amorphous oxide with a metal composition of In:Ga:Zn = 5:1:6, In atom (bonded to 6 O at 2.11 to 2.34 Å), defect-free, melt-quenched sample 6 | LAK on r2SCAN geometries (remark: such values missed their lab check, which had only other elements; a learned potential made the glass) | quadrupole coupling constant C_Q of ¹¹⁵In -119 MHz
amorphous In-Ga-Zn oxide (In:Ga:Zn = 2:1:3), In atom (bonded to 5 O; to 6 O without the defect; 2.44 Å from the defect) at an O vacancy holding one H (charge +1; as H on metal; the missing O was bonded to 4 In; nearest metals In at 2.1 Å, In at 2.2 Å, In at 2.4 Å, In at 2.7 Å and Zn at 3.0 Å) | r2SCAN meta-GGA (remark: such values missed their lab check, which had only other elements; a learned potential made the glass) | quadrupole coupling constant C_Q of ¹¹⁵In 332 MHz | quadrupolar asymmetry 0.47
non-crystalline In-Ga oxide of metal composition In:Ga = 3:1, In atom (bonded to 6 O at 2.09 to 2.23 Å), defect-free, melt-quenched sample 5 | r2SCAN with semicore states (remark: such values missed their lab check, which had only other elements; a learned potential made the glass) | quadrupole coupling constant C_Q of ¹¹⁵In 174 MHz
amorphous In-Zn oxide (In:Zn = 2:1), In atom (bonded to 5 O at 2.07 to 2.50 Å), defect-free, quenched sample 7 | r2SCAN with semicore states (remark: such values missed their lab check, which had only other elements; a learned potential made the glass) | quadrupole coupling constant C_Q of ¹¹⁵In 211 MHz
amorphous oxide with a metal composition of In:Ga:Zn = 1:4:1, In atom (bonded to 6 O; 2.72 Å from the defect) at interstitial H (charge -1; as a hydroxyl; nearest metals Ga at 2.4 Å, In at 2.7 Å, Ga at 3.0 Å, Ga at 3.3 Å and Ga at 3.4 Å) | LAK on r2SCAN geometries (remark: such values missed their lab check, which had only other elements; a learned potential made the glass; metals trap two of the electrons, and in HSE06 such forms are almost never as stable as charge +1; includes a lasting rearrangement of the glass) | quadrupole coupling constant C_Q of ¹¹⁵In 146 MHz
amorphous In2O3, In atom (bonded to 6 O at 2.06 to 2.31 Å), defect-free, quenched sample 5 | r2SCAN with semicore states (remark: such values missed their lab check, which had only other elements; a learned potential made the glass) | quadrupole coupling constant C_Q of ¹¹⁵In 156 MHz
amorphous oxide with a metal composition of In:Ga:Zn = 1:2:1, In atom (bonded to 5 O at 2.07 to 2.39 Å), defect-free, melt-quenched sample 6 | LAK on r2SCAN geometries (remark: such values missed their lab check, which had only other elements; a learned potential made the glass) | quadrupole coupling constant C_Q of ¹¹⁵In 184 MHz
amorphous oxide with a metal composition of In:Ga:Zn = 10:1:1, In atom (bonded to 6 O at 2.11 to 2.28 Å), defect-free, melt-quenched sample 6 | LAK on r2SCAN geometries (remark: such values missed their lab check, which had only other elements; a learned potential made the glass) | quadrupole coupling constant C_Q of ¹¹⁵In 167 MHz
non-crystalline In-Zn oxide of metal composition In:Zn = 1:1, In atom (neighbours O at 2.04, 2.08, 2.09 and 2.16 Å; nearest metal Zn at 3.06 Å; 2.76 Å from the defect) at interstitial H (charge +1; as a hydroxyl; nearest metals In at 2.6 Å, In at 2.6 Å, In at 2.8 Å, Zn at 2.9 Å and Zn at 3.1 Å) | HSE06 on r2SCAN geometries (remark: such values missed their lab check, which had only other elements; a learned potential made the glass) | quadrupole coupling constant C_Q of ¹¹⁵In -277 MHz | quadrupolar asymmetry 0.88
amorphous In-Zn oxide (In:Zn = 5:1), In atom (with a share of the trapped electrons; neighbours O at 2.10, 2.17 and 2.23 Å; nearest metal Zn at 2.71 Å; 3.84 Å from the defect) at interstitial H (charge -1; as a hydroxyl; nearest metals Zn at 2.4 Å, Zn at 2.4 Å, Zn at 2.5 Å, In at 2.5 Å and In at 3.1 Å) | LAK on r2SCAN geometries (remark: such values missed their lab check, which had only other elements; a learned potential made the glass; metals trap two of the electrons, and in HSE06 such forms are almost never as stable as charge +1; includes a lasting rearrangement of the glass) | quadrupole coupling constant C_Q of ¹¹⁵In -339 MHz | quadrupolar asymmetry 0.48
amorphous oxide with a metal composition of In:Ga:Zn = 3:1:1, In atom (bonded to 6 O; 3.44 Å from the defect) at interstitial H (charge -1; as H on metal; nearest metals In at 1.9 Å, In at 2.0 Å, Zn at 2.7 Å, Ga at 2.9 Å and In at 3.4 Å) | LAK on r2SCAN geometries (remark: such values missed their lab check, which had only other elements; a learned potential made the glass; usually not the lowest form at this charge) | quadrupole coupling constant C_Q of ¹¹⁵In -214 MHz
amorphous oxide with a metal composition of In:Ga:Zn = 3:2:1, In atom (bonded to 5 O; 3.85 Å from the defect) at interstitial H (charge -1; as H on metal; nearest metals Zn at 1.8 Å, In at 1.8 Å, In at 2.7 Å, Zn at 3.3 Å and Zn at 3.3 Å) | LAK on r2SCAN geometries (remark: such values missed their lab check, which had only other elements; a learned potential made the glass; usually not the lowest form at this charge) | quadrupole coupling constant C_Q of ¹¹⁵In 235 MHz